Computed values

monoclinic InPSe2S2 in C2 by HSE06 => optical permittivity ε_opt 5.66, refractive index 2.38, birefringence Δn 0.057, optical reflectivity at photon energies below E_g 0.166, electronic polarisability 22.6 Å³ per formula unit
orthorhombic Sr2YAlTe5 in Cmc21 by r2SCAN and r2SCAN+rVV10 => optical permittivity ε_opt 6.99, ionic dielectric constant ε_ion 7.02, refractive index 2.64, birefringence Δn 0.086, optical reflectivity at photon energies below E_g 0.203, electronic polarisability 47.4 Å³ per formula unit
monoclinic Ca6Se5S in C2/m by HSE06 => optical permittivity ε_opt 4.91, refractive index 2.22, birefringence Δn 0.001, optical reflectivity at photon energies below E_g 0.143, electronic polarisability 41.0 Å³ per formula unit
rhombohedral Y3Ag3TiS8 in R-3m by r²SCAN (remark: has imaginary modes) => optical permittivity ε_opt 7.53, ionic dielectric constant ε_ion 26.7, refractive index 2.74, birefringence Δn 0.164, optical reflectivity at photon energies below E_g 0.217, electronic polarisability 54.4 Å³ per formula unit
orthorhombic LuRhO3 in Pnma by r²SCAN => optical permittivity ε_opt 8.19, ionic dielectric constant ε_ion 9.63, refractive index 2.86, birefringence Δn 0.191, optical reflectivity at photon energies below E_g 0.232, electronic polarisability 9.32 Å³ per formula unit
orthorhombic K2TiF5 in Pnma by r2SCAN+U and HSE06 => optical permittivity ε_opt 2.09, ionic dielectric constant ε_ion 5.49, refractive index 1.45, birefringence Δn 0.011, optical reflectivity at photon energies below E_g 0.033, electronic polarisability 7.72 Å³ per formula unit
monoclinic CsAg(NO3)2 in C2/m by r²SCAN => optical permittivity ε_opt 2.59, ionic dielectric constant ε_ion 4.23, refractive index 1.61, birefringence Δn 0.127, optical reflectivity at photon energies below E_g 0.055, electronic polarisability 13.0 Å³ per formula unit
monoclinic palladium(II) selenite in P21/m by HSE06 => optical permittivity ε_opt 4.03, refractive index 2.01, birefringence Δn 0.252, optical reflectivity at photon energies below E_g 0.112, electronic polarisability 9.00 Å³ per formula unit
trigonal MgFeTeO6 in P312 by r2SCAN+U and HSE06 => optical permittivity ε_opt 4.82, ionic dielectric constant ε_ion 7.73, refractive index 2.20, birefringence Δn 0.498, optical reflectivity at photon energies below E_g 0.140, electronic polarisability 13.3 Å³ per formula unit
BaCuP2O7 in P-1 by HSE06 => optical permittivity ε_opt 2.87, refractive index 1.69, birefringence Δn 0.112, optical reflectivity at photon energies below E_g 0.066, electronic polarisability 13.1 Å³ per formula unit
corkite (PbFe3(PO4)(SO4)(OH)6) by HSE06 => optical permittivity ε_opt 3.51, refractive index 1.87, birefringence Δn 0.011, optical reflectivity at photon energies below E_g 0.092, electronic polarisability 28.2 Å³ per formula unit [measured: refractive index = 1.93 (corkite, at 589 nm, in the basal plane)]
Ba2Y(BO3)2Cl in P21/m by r²SCAN => optical permittivity ε_opt 3.11, ionic dielectric constant ε_ion 8.12, refractive index 1.76, birefringence Δn 0.088, optical reflectivity at photon energies below E_g 0.076, electronic polarisability 19.0 Å³ per formula unit
rhombohedral KErS2 in R-3m by HSE06 => optical permittivity ε_opt 4.35, refractive index 2.09, birefringence Δn 0.225, optical reflectivity at photon energies below E_g 0.124, electronic polarisability 12.5 Å³ per formula unit
tetragonal cobalt(II) antimonate in P42/mnm by HSE06 => optical permittivity ε_opt 4.10, refractive index 2.03, birefringence Δn 0.102, optical reflectivity at photon energies below E_g 0.115, electronic polarisability 12.3 Å³ per formula unit
ZnS2O7 in P-1 by r²SCAN => optical permittivity ε_opt 2.47, ionic dielectric constant ε_ion 3.32, refractive index 1.57, birefringence Δn 0.030, optical reflectivity at photon energies below E_g 0.049, electronic polarisability 10.4 Å³ per formula unit
rhombohedral YAgTeS in R-3m by HSE06 => optical permittivity ε_opt 7.73, refractive index 2.78, birefringence Δn 0.064, optical reflectivity at photon energies below E_g 0.222, electronic polarisability 16.8 Å³ per formula unit
cubic ZrIrSb in F-43m by HSE06 => optical permittivity ε_opt 13.7, refractive index 3.70, birefringence Δn 0.000, optical reflectivity at photon energies below E_g 0.330, electronic polarisability 12.2 Å³ per formula unit
orthorhombic SrYAgTe2Se in Cmcm by HSE06 => optical permittivity ε_opt 7.48, refractive index 2.73, birefringence Δn 0.069, optical reflectivity at photon energies below E_g 0.216, electronic polarisability 27.9 Å³ per formula unit
trigonal LaFeIrO6 in P312 by HSE06 => optical permittivity ε_opt 6.21, refractive index 2.49, birefringence Δn 0.409, optical reflectivity at photon energies below E_g 0.182, electronic polarisability 18.2 Å³ per formula unit
orthorhombic SrAg2SiSe4 in I222 by HSE06 => optical permittivity ε_opt 6.46, refractive index 2.54, birefringence Δn 0.253, optical reflectivity at photon energies below E_g 0.189, electronic polarisability 30.3 Å³ per formula unit
orthorhombic BaIn2O4 in Pnma by HSE06 => optical permittivity ε_opt 4.20, refractive index 2.05, birefringence Δn 0.052, optical reflectivity at photon energies below E_g 0.119, electronic polarisability 12.3 Å³ per formula unit
trigonal BaSr2S3 in P-3m1 by HSE06 => optical permittivity ε_opt 4.26, refractive index 2.06, birefringence Δn 0.004, optical reflectivity at photon energies below E_g 0.121, electronic polarisability 21.6 Å³ per formula unit
orthorhombic strontium pyrotantalate in Cmcm by r²SCAN (remark: has imaginary modes) => optical permittivity ε_opt 4.12, refractive index 2.03, birefringence Δn 0.082, optical reflectivity at photon energies below E_g 0.116, electronic polarisability 18.8 Å³ per formula unit, highest LO frequency of the IR-active modes 880 1/cm
Y2CF2 in P-3m1 by HSE06 => optical permittivity ε_opt 5.62, refractive index 2.37, birefringence Δn 0.558, optical reflectivity at photon energies below E_g 0.165, electronic polarisability 10.6 Å³ per formula unit